formula & symmetry & case & method & result \\
\hline
Os$_2$ScBC$_2$ & P6$_3$/mmc & (10$\bar{1}$2) surface plane & r²SCAN & γ$_{surf}$ 1.99 J m-2 \\
Co$_2$Fe$_2$ZrMg & Imm2 & - & r²SCAN & cell volume per atom 14.0 Å³/atom \\
Cd3Be2O5 & Cmc21 & - & r²SCAN & density 6.31 g/cc; energy above the convex hull of competing phases 100 meV atom⁻¹; energy of cohesion 4.35 eV/atom \\
Co5TeO7 & P21 & - & r²SCAN+U+rVV10 & density 5.39 g/cc; energy above the convex hull of competing phases 56 meV atom⁻¹ \\
Mg$_2$Ca$_3$As$_2$S$_2$ & P2$_1$/m & - & r²SCAN & density 3.04 g/cc; energy above the convex hull of competing phases 31 meV atom⁻¹; energy of cohesion 4.06 eV/atom \\
Pb$_2$Os$_5$Na$_3$ & P2$_1$/c & - & r²SCAN & magnetization M 0.00 μ_B/atom \\
Pd3Te2 & R32 & - & r²SCAN+rVV10 & ΔE$_f$ -0.39 eV/atom \\
AlOsVTi & F$\bar{4}$3m & double counting: fixed, kelvin: 600 & r²SCAN+DMFT at 600 K with a fixed double counting & DMFT magnetic-ion character of the band-edge states (lesser of the two edge values, 0 if there is no gap or a broad band defines it) 0.00 % \\